First-principles data

[PBEsol] tetragonal Ir2CoNi [I-4m2], (100) surface, t_film = 7.2 Å: work function Φ = 5.3 eV
[r²SCAN] tetragonal Ti4CSb2 [I4/mmm], (001) surface, t_film = 14.0 Å: work function Φ = 3.7 eV
[r2SCAN+D3(BJ)-ATM] orthorhombic Ba3Au3Ag2 [Cmcm], (110) surface, t_film = 8.8 Å: work function Φ = 2.4 eV
[r²SCAN] tetragonal Ti2MoNi [P4/mmm], (110) surface, t_film = 6.6 Å: work function Φ = 4.3 eV
[HSE06] tetragonal Sc3MnNi2 [P4/mmm], (110) surface, t_film = 4.4 Å: work function Φ = 3.3 eV
[PBEsol] rhombohedral Ag7Cu2 [R-3], (10-11) surface, t_film = 8.3 Å: work function Φ = 4.3 eV
[HSE06] tetragonal YbCuAs2 [P4/nmm], (100) surface, t_film = 9.7 Å: work function Φ = 4.5 eV
[vdW-DF-cx] Zr2ZnN [R-3m], (11-20) surface, 6.5 Å film: work function Φ = 2.6 eV